First-principles data

Crystal; System; Theory; Remark; Distance the In atom is displaced outwards [Å]; Number of surface atoms still bonded to the In atom
bare bixbyite In2O3(111); top In atom (originally bonded to 5 O) carrying 1 OiPr (the surface has 1 H on its O atoms), 1.78 nm² cell; r2SCAN+rVV10; a state may be metastable; -0.06; 4